First-principles data

Crystal  Space group  Case  Theory  Remark  Result
alpha-aluminum oxide  R$\bar{3}$c  C$_\text{i}$ defect, defect charge of +4  r2SCAN  metastable, as the same atoms form a lower defect  average Bader charge of 4 O atoms 1.4 Å from the defect center -1.41 e; average Bader charge of 2 Al atoms 2.2 Å from the defect center 2.49 e; Bader charge of one Al atom 2.3 Å from the defect center 2.50 e; Bader charge of one Al atom 2.7 Å from the defect center 2.50 e; Bader charge of one O atom 2.8 Å from the defect center -1.66 e; Bader charge of one Al atom 2.9 Å from the defect center 2.51 e
cubic cobalt disilicide (CoSi$_{2}$)  Fm$\bar{3}$m  V$_\text{Co}$ defect  PBEsol + dilute-defect thermodynamics  the same calculation in r2SCAN missed its lab check on diffusion in compounds  apparent activation energy of defect formation at 300 °C in the perfectly stoichiometric compound 0.72 eV; effective formation energy at 300 °C with 0.2 at.% excess Co 1.31 eV; effective formation energy at 300 °C with 0.2 at.% excess Si 0.38 eV
P2_ad → 2 P_ad on Ir(111)  -  -  harmonic transition-state theory on optB88-vdW//rev-vdW-DF2  the same calculation in rev-vdW-DF2 missed its lab check on barriers  decadic logarithm of the forward rate coefficient in s⁻¹ at 200 °C 12.0; decadic logarithm of the forward rate coefficient in s⁻¹ at 300 °C 12.1; decadic logarithm of the forward rate coefficient in s⁻¹ at 400 °C 12.2; log10 of the reverse reaction rate per site in s⁻¹ at unit coverages and 300 °C 1.9
reaction Ru(C6H6)* → Ru(cyclo[CCHCHCHCHCH])* + H* on Ru(10-11)  -  -  harmonic transition-state theory on RPBE//rev-vdW-DF2  -  decadic logarithm of the forward rate coefficient in s⁻¹ at 200 °C 7.2; decadic logarithm of the forward rate coefficient in s⁻¹ at 300 °C 8.3; decadic logarithm of the forward rate coefficient in s⁻¹ at 400 °C 9.1; log10 of the reverse reaction rate per site in s⁻¹ at unit coverages and 300 °C 4.8
first transition state in the aqueous cleavage of the Si-O bond of Si(OH)2-O in the ring Si(OH)2O(SiH2O)2 (a cluster model of strained SiO2) by HF  -  3 further explicit waters, etchant at 1 mol/L, associative path; at this point: Si-F forms and 2 H transfers  B3LYP-D4/C-PCM  -  interatomic distance r(Si-O) for the bond to the departing group 1.682 angstrom; imaginary-mode frequency ν$_{i}$ (magnitude) 170 cm-1; d(Si–F) of the forming bond 2.134 angstrom; ∠(forming bond, bond to LG) 177 degrees
rs-MgO (16-f.u. supercell, 2 Mg replaced with Be)  -  one quasi-random cell, (111) film at -1% biaxial strain, space group P1, pseudocubic axes a ≤ b ≤ c, single domain at 0 K and fixed strain  LDA  not checked against measurements; r2SCAN+rVV10 misses the rise in permittivity seen in real (Be,Mg)O films  effective dielectric constant perpendicular to the film plane over a ±1 MV/cm field range 9.49; out-of-plane ΔP at 1 MV/cm 0.75 μC/cm²; electrostatic energy density stored at 1 MV/cm along the film normal 0.38 J/cm³
gaseous MnCl(CO)  -  name: carbonylchloromanganese  ωB97M-V//ωB97X-D3(BJ)  spin-contaminated; the ion may have a lower form  weight of Mn-centered 3d orbitals in the relaxed anion's excess-electron orbital 38 %; weight of C-centered 2p orbitals in the relaxed anion's excess-electron orbital 34 %; weight of O-centered 2p orbitals in the relaxed anion's excess-electron orbital 21 %; excess-electron MO fraction outside the free atoms' occupied AO shells (optimized anion) 6 %; r$_{rms}$ (added-electron orbital, anion at its optimized geometry) 1.6 angstrom
hydroxylated ($\bar{1}$11) surface of monoclinic ZrO$_{2}$, with 4.5 bridging OH groups per nm²  -  reaction [C4H10O3P]H* + Ru(EtCp)2 → [C4H10O3P]Ru(EtCp)* + EtCpH (Ru(EtCp)2 = bis(ethylcyclopentadienyl)ruthenium) at a full inhibitor layer of butylphosphonic acid (bound by BuPO3H2 + OH* → PC4H10O3* + H2O; 4.5 per nm²), cell footprint 1.33 nm²  HSE06-D3(BJ)//r2SCAN+rVV10  not checked against measurements; the reference layer relaxed to a lower form  transition-state energy relative to the separated reactants 2.54 eV; activation energy E$_{a}$ referenced to the adsorbed state 3.32 eV; E(adsorbed products) − E(separated reactants) 1.63 eV; reaction energy including product desorption, relative to the separated reactants 2.48 eV
4H-silicon carbide  -  W$_\text{Si}$ defect, 4H polytype, charge -1, spin 3/2, on the hexagonal site of Si, about C3v symmetry, nucleus: W with 4 C at 2.03 to 2.09 Å, part of the defect and with the most spin  DD-PBE0 on HSE06 geometries  transition-metal guests' couplings missed their lab check; the orbital term is left out, and may be large; the isotropic part lacks core polarization  dipolar hyperfine constant T(¹⁸³W) (A∥ = A$_{iso}$ + 2T) 12.0 MHz
free-standing (110) slab of tetragonal (P42/nmc) HfO$_{2}$ with 6 cation layers  -  indexed with a = 3.6 Å, b = 3.6 Å, c = 5.2 Å, O adatoms in a peroxo configuration, 1 per 26 Å² cell on each face  r2SCAN+rVV10  not checked against measurements; it may have no barrier to the lower form; only metastable  surface energy γ (mean of both faces, relative to the crystal and free O2 at 0 K) 2.13 J/m2; E$_{form}$ from bulk monoclinic P21/c and free molecular O$_{2}$ at 0 K 704.8 meV per cation; energy relative to the most stable structure found for this film 159 meV per cation; absolute vacuum-level difference between the two surfaces 0.00 eV
NH$_{2}$/NH-terminated amorphous Si$_{3}$N$_{4}$ (4.3 NH$_{2}$/nm², 4.3 NH/nm²)  -  reaction N-H* + MoCl5 → N-MoCl4* + HCl at a full inhibitor layer of 1,2-ethanedithiol (bound by ethanedithiol + NH2* → C2H5S2* + NH3; 3.4 per nm²), cell footprint 1.16 nm²  HSE06-D3(BJ)//r2SCAN+rVV10  not checked against measurements; its edge-sharing tetrahedra may be unusually reactive; one patch of a glass that a learned potential made; the reference layer relaxed to a lower form; the slab has a lower form  transition-state energy relative to the separated reactants 1.07 eV; activation energy E$_{a}$ referenced to the adsorbed state 2.27 eV; ΔE$_{TS}$, inhibited minus uninhibited surface, each at its best site 2.34 eV; E(adsorbed products) − E(separated reactants) -0.25 eV; reaction energy including product desorption, relative to the separated reactants -0.40 eV
unsupported (111) nanosheet comprising 5 cationic layers of m-Hf$_{0.5}$Zr$_{0.5}$O$_{2}$ (P21/c)  -  layered Hf/Zr ordering, 3 adsorbed HCl per face, 49 Å² surface cell  LDA on r2SCAN+rVV10 geometries  not checked against measurements; sensitive to the arrangement of H  absolute vacuum-level difference between the two surfaces 0.77 eV
the aqueous cleavage of the Si-O bond of Si(OH)3-OSiH3 (a cluster model of SiO2) by HCl  -  3 further explicit waters, etchant at 1 mol/L, its parts already together, associative path  PBE0-D3(BJ)/SMD//B3LYP-D4  this method missed its lab check  maximum Gibbs energy rise from the reactants or any minimum to a later transition state at 25 °C 93.4 kJ/mol; log10 of the per-bond transition state theory rate in s⁻¹ at 25 °C with 1 M preformed etchant complex -3.6
Pca2₁ HfO$_{2}$ with Y on 12.5% and Nb on 12.5% of the cation sites  -  mechanically free, single SQS configuration Hf$_{24}$Y$_{4}$Nb$_{4}$O$_{64}$, uniform polarization flip, spacer layers turn polar and polar layers turn into spacers  HSE06 on r2SCAN+rVV10 geometries  another path to the same state is lower  calculated band gap (at the transition state) 5.07 eV
silicon–carbon bond scission by the OH⁻ ion in water for SiC or SiCO modeled as the cluster Si(OH)$_{3}$-C(SiH$_{3}$)$_{3}$  -  explicit solvation by 3 further H2O, 1 mol dm⁻³ etchant, by an associative mechanism  r2SCAN-D4/SMD//B3LYP-D4  this method missed its lab check  maximum Gibbs energy rise from the reactants or any minimum to a later transition state at 25 °C 65.9 kJ/mol; log10 of the per-bond transition state theory rate in s⁻¹ at 25 °C in 1 M etchant 1.3
amorphous mixed oxide of indium, gallium and zinc in the atomic proportions 4:1:1  -  In atom (bonded to 6 O; 2.43 Å from the defect) at interstitial H (charge -1; as a hydroxyl; nearest metals In at 2.4 Å, Zn at 2.6 Å, In at 2.8 Å, In at 2.8 Å and In at 3.1 Å)  HSE06 on r2SCAN geometries  such values missed their lab check, which had only other elements; a learned potential made the glass; metals trap two of the electrons, and in HSE06 such forms are almost never as stable as charge +1; includes a lasting rearrangement of the glass  ¹¹⁵In NQCC (C_Q) -189 MHz